Compound & Space group & Case & Theory & Quadrupole coupling eQVzz/h of ⁶⁹Ga [MHz] & Net spin on the atom (in its Voronoi cell) [electrons] \\
\hline
wurtzite GaN & P63mc & Fe on Ga's site next to Sc on Ga's site, charge 0, spin 5/2, about C1 symmetry, nucleus: Ga with 4 N at 1.94 to 1.95 Å, 3.16 Å from the atom with the most spin, mean of 2 alike & r2SCAN on HSE06 geometries & 2.79 & 0.010 \\